Calculated properties

1. RbMnCl₃·2H₂O (#2): r2SCAN+U mean Bader charge on rubidium atoms 0.88 e, mean Bader charge on manganese atoms 1.53 e, mean Bader charge on oxygen atoms -1.27 e, mean Bader charge on hydrogen atoms 0.62 e, mean Bader charge on chlorine atoms -0.78 e
2. 1T-molybdenum disulfide (#164): r2SCAN+rVV10 mean Bader charge on molybdenum atoms 1.40 e, mean Bader charge on sulfur atoms -0.70 e
3. Mg₃TiAu₁₂ (#123): DFT-r2SCAN mean Bader charge on magnesium atoms 1.65 e, mean Bader charge on titanium atoms 1.54 e, mean Bader charge on gold atoms -0.54 e
4. MgRhCu₂ (#123): DFT-r2SCAN mean Bader charge on magnesium atoms 1.59 e, mean Bader charge on rhodium atoms -1.02 e, mean Bader charge on copper atoms -0.29 e
5. ScTi2Ni9 (P4/mmm): DFT-r2SCAN mean Bader charge on scandium atoms 1.50 e, mean Bader charge on titanium atoms 1.45 e, mean Bader charge on nickel atoms -0.49 e
6. Ti₂NiIr₂AgAl₂ (#115): DFT-r2SCAN mean Bader charge on titanium atoms 1.51 e, mean Bader charge on nickel atoms -0.61 e, mean Bader charge on iridium atoms -2.69 e, mean Bader charge on silver atoms -0.74 e, mean Bader charge on aluminum atoms 1.86 e
7. Ca6AuN3 (P21/m): DFT-r2SCAN mean Bader charge on calcium atoms 1.32 e, mean Bader charge on gold atoms -1.74 e, mean Bader charge on nitrogen atoms -2.05 e
8. AuGaSn3 (C2/c): DFT-r2SCAN mean Bader charge on gold atoms -0.94 e, mean Bader charge on gallium atoms 0.04 e, mean Bader charge on tin atoms 0.30 e
9. FeGaGe (#70): DFT-r2SCAN mean Bader charge on iron atoms -0.08 e, mean Bader charge on gallium atoms 0.17 e, mean Bader charge on germanium atoms -0.08 e
10. barium cerium niobate (Ba₂CeNbO₆) (#12): r2SCAN+U mean Bader charge on barium atoms 1.58 e, mean Bader charge on cerium atoms 2.08 e, mean Bader charge on niobium atoms 2.87 e, mean Bader charge on oxygen atoms -1.35 e
11. Ba₃CaLa₂Cu₆O₁₃ (#8): r2SCAN+U mean Bader charge on barium atoms 1.55 e, mean Bader charge on calcium atoms 1.59 e, mean Bader charge on lanthanum atoms 2.12 e, mean Bader charge on copper atoms 1.02 e, mean Bader charge on oxygen atoms -1.28 e
12. Cs₈CmO₆ (#2): r2SCAN+rVV10 mean Bader charge on cesium atoms 0.73 e, Bader partial charge averaged over Cm sites 2.20 e, mean Bader charge on oxygen atoms -1.34 e
13. ZrV2Mo (Immm): DFT-r2SCAN mean Bader charge on zirconium atoms 0.97 e, mean Bader charge on vanadium atoms 0.16 e, mean Bader charge on molybdenum atoms -1.29 e
14. YCu₂Ga₃ (#191): DFT-r2SCAN mean Bader charge on yttrium atoms 1.65 e, mean Bader charge on copper atoms -0.42 e, mean Bader charge on gallium atoms -0.27 e
15. Sc₄NbN₅ (#71): DFT-r2SCAN mean Bader charge on scandium atoms 1.84 e, mean Bader charge on niobium atoms 1.98 e, mean Bader charge on nitrogen atoms -1.87 e
16. In₃Se₂S₂ (#12): r2SCAN+rVV10 mean Bader charge on indium atoms 1.20 e, mean Bader charge on selenium atoms -0.83 e, mean Bader charge on sulfur atoms -0.97 e